DFT results

PdCu2Sn2 in P-6m2 by r2SCAN+SOC → volume 18.0 Å³ per atom